Simulation summary

At the r2SCAN level, Ca2Rh3PtSb4 [P-4m2, tetragonal] shows a field gradient Vzz (Pt) of 4.31 ×10²¹ V/m² and a field gradient's asymmetry (Pt) of 0.00.
According to r2SCAN, K2Ir3O9 [I23, cubic] has a field gradient Vzz (Ir) of -20.7 ×10²¹ V/m² and a field gradient's asymmetry (Ir) of 0.64.